Simulation summary

| Crystal | Symmetry | Functional | Remark | ω_max(Γ) [cm^-1] |
|---|---|---|---|---|
| BaScHfSbSe₆ | Pc | HSEsol | without LO-TO splitting | 240 |
| Na₃CaFe₂(PO₄)₃ | Cmcm | r²SCAN+U | without LO-TO splitting | 1151 |